Computed values

## La₃AuGeS₇ (P6₃)
DFT-r2SCAN results
largest component of the Pockels tensor: 0.94 pm/V
max. electro-optic FOM (n³r): 17.2 pm/V
largest electro-optic n³r normalised to the permittivity along the field: 1.09 pm/V

## CdAsP (I2₁2₁2₁)
DFT-r2SCAN results
largest component of the Pockels tensor: 0.56 pm/V
max. electro-optic FOM (n³r): 20.3 pm/V
largest electro-optic n³r normalised to the permittivity along the field: 1.19 pm/V

## Sr₆Ta₂O₁₁ (P1)
DFT-r2SCAN results
largest component of the Pockels tensor: 1.09 pm/V
max. electro-optic FOM (n³r): 7.54 pm/V
largest electro-optic n³r normalised to the permittivity along the field: 0.46 pm/V

## CaB₅O₇F₃ (Cmc2₁)
DFT-r2SCAN results
largest component of the Pockels tensor: 1.47 pm/V
max. electro-optic FOM (n³r): 5.61 pm/V
largest electro-optic n³r normalised to the permittivity along the field: 0.94 pm/V

## CuGaGeTe₄ (I4̄)
r²SCAN and r²SCAN+rVV10 results
largest component of the Pockels tensor: 9.85 pm/V
max. electro-optic FOM (n³r): 461 pm/V
largest electro-optic n³r normalised to the permittivity along the field: 30.9 pm/V

## Pr3WO6(BO3) (P63)
DFT-r2SCAN results
largest component of the Pockels tensor: 2.35 pm/V
max. electro-optic FOM (n³r): 20.2 pm/V
largest electro-optic n³r normalised to the permittivity along the field: 1.21 pm/V

## Ba₄SbAsO (I4mm)
r²SCAN and r²SCAN+rVV10 results
largest component of the Pockels tensor: 5.52 pm/V
max. electro-optic FOM (n³r): 114 pm/V
largest electro-optic n³r normalised to the permittivity along the field: 6.93 pm/V

## Rb₂Se₂ (P6̄2m)
r²SCAN and r²SCAN+rVV10 results
largest component of the Pockels tensor: 0.41 pm/V
max. electro-optic FOM (n³r): 2.05 pm/V
largest electro-optic n³r normalised to the permittivity along the field: 0.44 pm/V

## Al₂GeTe (I4̄2d)
r²SCAN and r²SCAN+rVV10 results
largest component of the Pockels tensor: 3.01 pm/V
max. electro-optic FOM (n³r): 95.8 pm/V
largest electro-optic n³r normalised to the permittivity along the field: 7.80 pm/V

## Y2GeMoO8 (I-4)
DFT-r2SCAN results
largest component of the Pockels tensor: 3.37 pm/V
max. electro-optic FOM (n³r): 30.2 pm/V
largest electro-optic n³r normalised to the permittivity along the field: 1.88 pm/V

## C6H8BKN4 (Cmc21)
r²SCAN and r²SCAN+rVV10 results
largest component of the Pockels tensor: 1.96 pm/V
max. electro-optic FOM (n³r): 7.65 pm/V
largest electro-optic n³r normalised to the permittivity along the field: 2.35 pm/V

## kesterite-type CZGS
DFT-r2SCAN results
largest component of the Pockels tensor: 3.76 pm/V
max. electro-optic FOM (n³r): 88.4 pm/V
largest electro-optic n³r normalised to the permittivity along the field: 8.52 pm/V

## SrCaMgP₂ (Cmc2₁)
r²SCAN and r²SCAN+rVV10 results
largest component of the Pockels tensor: 2.10 pm/V
max. electro-optic FOM (n³r): 39.0 pm/V
largest electro-optic n³r normalised to the permittivity along the field: 2.48 pm/V

## Zr₂Se₃S (Pmn2₁)
r²SCAN and r²SCAN+rVV10 results
largest component of the Pockels tensor: 4.15 pm/V
max. electro-optic FOM (n³r): 91.2 pm/V
largest electro-optic n³r normalised to the permittivity along the field: 7.09 pm/V

## CdBeSe2 (I-42d)
DFT-r2SCAN results
largest component of the Pockels tensor: 2.46 pm/V
max. electro-optic FOM (n³r): 38.8 pm/V
largest electro-optic n³r normalised to the permittivity along the field: 4.15 pm/V

## AsOF3 (P1)
r²SCAN and r²SCAN+rVV10 results
largest component of the Pockels tensor: 3.04 pm/V
max. electro-optic FOM (n³r): 12.3 pm/V
largest electro-optic n³r normalised to the permittivity along the field: 2.15 pm/V